Computed values

the gas-phase reaction Al(CH3CH(CH2)CH3)Br2 → Al(CH3)Br2 + CH3CHCH2; r2SCAN-D4//PBE0-D3(BJ) (remark: not checked against measurements); molar reaction enthalpy at 298 K: 79.9 kJ/mol
gas-phase reaction HfI4 + SiH3NHSiH3 → Hf(N(SiH3)2)I3 + HI, second reactant: a molecular model of an imide bridge; surface modeled: silicon nitride; CCSD(T)//ωB97X-D3(BJ) (remark: not checked against measurements; the new group bends back onto the metal, which a surface may not allow); ΔH of reaction at 298 K: 33.1 kJ/mol
gas-phase reaction In(iBu)Cl2 → InHCl2 + Me2C=CH2; r2SCAN-D4//PBE0-D3(BJ) (remark: not checked against measurements); enthalpy change of the reaction at 298 K: 102.8 kJ/mol
the gas-phase reaction SnH3(NHMe) → SnH4 + HN=CH2; CCSD(T)//PBE0-D3(BJ) (remark: not checked against measurements); enthalpy change of the reaction at 298 K: 88.9 kJ/mol
the gas-phase reaction Ti(NiPr2)(OMe)3 → Ti(NHiPr)(OMe)3 + propene; r2SCAN-D4//PBE0-D3(BJ) (remark: not checked against measurements); enthalpy change of the reaction at 298 K: 73.5 kJ/mol
gas-phase reaction MoH2Cp2 + Si(OSiH3)3 → MoHCp2 + SiH(OSiH3)3, second reactant: a molecular model of an E′ centre, which is a threefold Si with an unpaired electron; surface modeled: silica; r2SCAN-D4//ωB97X-D3(BJ) (remark: not checked against measurements); ΔH of reaction at 298 K: -108.6 kJ/mol
gas-phase reaction Si3H8 → Si2H6 + SiH2; r2SCAN-D4//PBE0-D3(BJ) (remark: not checked against measurements); molar reaction enthalpy at 298 K: 254.2 kJ/mol
the gas-phase reaction SbH2(NiPr2) → SbH3 + iPrN=CMe2; ωB97M-V//PBE0-D3(BJ) (remark: not checked against measurements); enthalpy change of the reaction at 298 K: 41.8 kJ/mol; reaction free energy at 298 K and 1 bar: -10 kJ/mol; reaction free energy at 500 K and 1 bar: -44 kJ/mol; reaction free energy at 700 K and 1 bar: -79 kJ/mol
gas-phase reaction Bi(NEt2)3 → BiH(NEt2)2 + EtN=CHMe; PBE0-D3(BJ) (remark: not checked against measurements); enthalpy change of the reaction at 298 K: 82.7 kJ/mol; entropy of reaction, ΔS_rxn (T = 298 K, P = 1 bar): 200 J/(mol K)
the gas-phase reaction MoH2Cp2 + Si(O)(OSiH3)2 → MoH(OSiH(OSiH3)2)Cp2, second reactant: a molecular model of a silanone, which is an Si=O; surface modeled: silica; PW6B95-D3(BJ)//ωB97X-D3(BJ) (remark: not checked against measurements); ΔH of reaction at 298 K: -207.9 kJ/mol
the gas-phase addition WOCl4 + N2H4 → W(NH2NH)(OH)Cl4; ωB97M-V//ωB97X-D3(BJ) (remark: not checked against measurements); ΔH of reaction at 298 K: -35.3 kJ/mol; Gibbs free energy of the products relative to the reactants at 100 °C and 1 bar: 29.2 kJ/mol; Gibbs free energy of the products relative to the reactants at 200 °C and 1 bar: 46.1 kJ/mol; Gibbs free energy of the products relative to the reactants at 300 °C and 1 bar: 62.8 kJ/mol; Gibbs free energy of the products relative to the reactants at 400 °C and 1 bar: 79.1 kJ/mol
gas-phase reaction AlHF2 → AlF2 + H; CCSD(T)//PBE0-D3(BJ) (remark: not checked against measurements); molar reaction enthalpy at 298 K: 360.9 kJ/mol